[RPBE on r2SCAN geometries] nickel monosilicide (NiSi) [Pnma], Au impurity, Δμ_i ≤ 0 and vacancy E_f ≥ 0 as the only bounds on the rich limits, no limits from other compounds (remark: the same calculation in r2SCAN missed its lab check): equilibrium activation energy of diffusion by Si vacancies, from its most stable site (Ni-rich) = 1.90 eV, equilibrium activation energy of diffusion by Si vacancies, from its most stable site (Si-rich) = 3.46 eV
[RPBE on r2SCAN geometries] cobalt disilicide (CoSi₂) [Fm3̄m], Sn impurity, Δμ_i ≤ 0 and vacancy E_f ≥ 0 as the only bounds on the rich limits, no limits from other compounds (remark: the same calculation in r2SCAN missed its lab check; this route is in doubt): equilibrium activation energy of diffusion by Si vacancies, from its most stable site (Co-rich) = 2.48 eV, equilibrium activation energy of diffusion by Si vacancies, from its most stable site (Si-rich) = 3.09 eV
[RPBE on r2SCAN geometries] tantalum disilicide (TaSi₂) [P6₂22], Li impurity, Δμ_i ≤ 0 and vacancy E_f ≥ 0 as the only bounds on the rich limits, no limits from other compounds (remark: the same calculation in r2SCAN missed its lab check; this route is in doubt): equilibrium activation energy of diffusion by Si vacancies, from its most stable site (Ta-rich) = 1.90 eV, equilibrium activation energy of diffusion by Si vacancies, from its most stable site (Si-rich) = 2.64 eV
[RPBE on r2SCAN geometries] titanium disilicide (TiSi₂) [Fddd], Ni impurity, Δμ_i ≤ 0 and vacancy E_f ≥ 0 as the only bounds on the rich limits, no limits from other compounds (remark: the same calculation in r2SCAN missed its lab check): equilibrium activation energy of diffusion by Si vacancies, from its most stable site (Ti-rich) = 1.96 eV, equilibrium activation energy of diffusion by Si vacancies, from its most stable site (Si-rich) = 3.31 eV